Computed values

amorphous In-Zn oxide (In:Zn = 1:1), In atom (bonded to 6 O; 3.44 Å from the defect) at interstitial H (charge +1; as a hydroxyl; nearest metals Zn at 2.5 Å, Zn at 2.5 Å, In at 2.6 Å, Zn at 2.9 Å and Zn at 2.9 Å)
functional: HSE06 on r2SCAN geometries
remark: such values missed their lab check, which had only other elements; a learned potential made the glass
quadrupole coupling constant C_Q of ¹¹⁵In: -190 MHz

rutile SnO2 (space group P42/mnm), W on Sn's site, charge +1, spin 1/2, about D2h symmetry, nucleus: W with 6 O at 1.95 to 1.99 Å, part of the defect and with the most spin
functional: HSE
remark: transition-metal guests' couplings missed their lab check; sensitive to the k-mesh; much of the isotropic part may be the PAW potential's error; the PAW potential made test molecules' isotropic parts too large; the orbital term is left out, and may be large; the isotropic part lacks core polarization; in a test radical the isotropic part was over 25% off the all-electron value
tungsten-183 principal hyperfine parameter of least magnitude: -61.1 MHz
¹⁸³W hyperfine tensor principal value of intermediate magnitude: -68.3 MHz
¹⁸³W principal hyperfine coupling constant of largest magnitude: -165 MHz

system of one B atom and a single unsupported 1H-MoS$_2$ sheet without defects
functional: r2SCAN+rVV10
remark: r2SCAN+rVV10 missed the one such barrier measured; the top may be in a higher spin state; the top is a crossing of two spin states, not a saddle
E(TS) − E(sheet) − E(free atom) for passage through the sheet: -2.02 eV

Mo(CH2CHCH2)Cp(CO)2 adsorbed on Mo(110) precovered with 9.1 O per nm², 1.75 nm² cell
functional: rev-vdW-DF2
shortest Mo_ads–Mo_surf distance: 2.69 Å
nearest surface Mo distance from adsorbate C: 2.11 Å
nearest surface Mo distance from adsorbate O: 2.15 Å
maximum Mo–C bond distance in the adsorbate: 2.46 Å
r$_{max}$(C–C), adsorbate-internal bonds: 1.52 Å
maximum C–O bond distance in the adsorbate: 1.35 Å

2H-tungsten diselenide, O–H defect pair (O$_\text{Se}$–H$_\text{i}$), 2H polytype, at the measured lattice, charge 0, C3v symmetry, local vibrational mode: the 3rd highest of 4
functional: RPBE
ω$_{harm}$ (72-site cell, 1 k-point): 418 cm⁻¹

Ir(111) with a quarter monolayer of O adsorbed at fcc hollows in a (2×2) pattern, surface Ir atom (bonded to O and 9 Ir, and to Sn of the adsorbate; 1.1 Å below the adsorbate-free surface's top heavy atom) beside intact adsorbed SnCl4, surface concentration Γ = 0.98 nm⁻²
functional: RPBE ΔSCF on r2SCAN+rVV10 geometries
remark: its lab check passed, but had no case like this; at best metastable, as a reacted form is lower
Ir 4f7/2 core-level binding energy (CLBE, Fermi-level reference, aligned to one measured peak): 60.80 eV
Ir 4f7/2 core-level shift with respect to the substrate line: -0.01 eV

reaction Co(tmeda)Cl2* → Co(CH3N(CH2)CH2CH2N(CH3)CH3)Cl2* + H* on Co/Si-terminated CoSi(100) precovered with 3.8 I per nm², 1.56 nm² cell, tmeda: tetramethylethylenediamine
functional: harmonic transition-state theory on r2SCAN+rVV10//rev-vdW-DF2
remark: the same calculation in rev-vdW-DF2 missed its lab check on clean surfaces' barriers; the energy of spin polarization is rev-vdW-DF2's; the search may have missed a lower arrangement of the layer; the slab's lower magnetic state isn't used; may be too fast, as any rise to the separated fragments isn't counted; may be off by tenths of an eV, from the treatment of spin
log10(k$_1$/s⁻¹), forward step, T = 200 °C: -1.3
log10(k$_1$/s⁻¹), forward step, T = 300 °C: 1.0
log10(k$_1$/s⁻¹), forward step, T = 400 °C: 2.6

a Mo vacancy near the interface of amorphous HfO2 on monolayer MoS2, 3.0 Å into the monolayer MoS2 from interface 1, at a site bonded to 6 S
functional: r2SCAN+rVV10
remark: one site in one model; the carrier is trapped on other atoms nearby; not converged with the cell's size; the same calculation in HSE06 missed its lab check
spacing of the (q/q−1) and (q+1/q) charge transition levels, U_eff = ε(q/q−1) − ε(q+1/q), at q = -2: 0.61 eV
spacing of the (q/q−1) and (q+1/q) charge transition levels, U_eff = ε(q/q−1) − ε(q+1/q), at q = -3: 0.33 eV

cubic boron arsenide, vanadium substituting for B, net magnetization 2 μB (q = 0), 3 μB (q = -1), metastable geometry for q = -1
functional: HSE06 + one-dimensional multiphonon theory
remark: such values missed their lab check badly, and real capture can be far faster
σ$_n$ (direct multiphonon, 300 K, q = 0): 2.2e-14 cm²
σ$_n$ (direct multiphonon, 150 K, q = 0): 4.2e-14 cm²
σ$_n$ (direct multiphonon, 450 K, q = 0): 1.4e-14 cm²
electron trapping coefficient at 300 K via direct multiphonon emission, trap charge state 0 prior to capture: 4.3e-07 cm³/s
local Arrhenius activation energy of the electron-capture cross-section σ$_n$ at about 300 K, trap charge 0 before capture: -0.03 eV

amorphous GaZnO_x (Ga/Zn = 2/1), Ga atom (bonded to 4 O; 3.86 Å from the defect) at an O vacancy (charge +2; the missing O was bonded to 2 Ga and 1 Zn; nearest metals Zn at 2.2 Å, Ga at 2.9 Å, Ga at 3.4 Å, Ga at 3.4 Å and Zn at 3.4 Å)
functional: LAK on r2SCAN geometries
remark: such values missed their lab check; a learned potential made the glass; includes a lasting rearrangement of the glass
⁷¹Ga NMR quadrupolar coupling parameter C_Q: -22.5 MHz

clean Pt(111) single-crystal surface, ordered monolayer of the alkyne C12H5F17 (R-C≡CH → RCC* + ½ H2, R = 1H,1H,2H,2H-perfluorodecyl)
functional: rev-vdW-DF2
remark: not checked against measurements; a small difference, which magnifies errors
incremental reaction energy per added molecule (2.50 → 3.00 nm⁻², negative if exothermic): -2.1 eV
incremental reaction energy per added molecule (3.00 → 3.75 nm⁻², negative if exothermic): -0.7 eV

cobalt (space group P6$_3$/mmc), [0001] step on the (10-10) surface, 1 ML high, unreconstructed
functional: r2SCAN+rVV10 on rescaled PBEsol geometries
remark: this method missed its lab check
ratio of this step's formation energy per unit length to that of the step along [-12-10]: 0.94
step formation energy β per unit length extrapolated to infinite terrace width from 3.7–13.5 Å wide terraces: 122.3 meV/Å